crystal  symmetry  method  enthalpy of formation [eV per atom]
Be₂(NH₃)Te₂  Cmc2₁  r2SCAN+rVV10  -0.48
Sr₄Bi₂Te  I-42d  r2SCANh  -1.44
MgBe₇Ge₈N₁₆  P1  r2SCANh  -0.75
PtTi8Ge16O47  P1  HSE06  -2.12
CuSi₂N₃  Cmc2₁  r²SCAN  -0.86
YMnBi₂  P4/nmm  r²SCAN  -0.50
CaHf₄N₆  C2  r²SCAN  -1.78
ordered PbW₀.₅Mo₀.₅O₄  I-4  r2SCAN+rVV10  -2.06
ordered ZnSe₀.₂₅S₀.₇₅  R3m  HSE06  -0.94
Y2ScPt7P3  I-4m2  r²SCAN  -1.23
YSI  R3m  HSE06+D3  -2.00
Cs₁₀Si₄Te₃  R3m  r²SCAN  -0.71
NaTiAl₂B₄  P6₃/mmc  r²SCAN  -0.30
Cs₂MgGeTe₄  Fddd  r2SCAN+rVV10  -0.81
BeGa₂GeAs₄  I-42m  HSE06  -0.34
Ta6B4C5  C2/m  r²SCAN  -0.57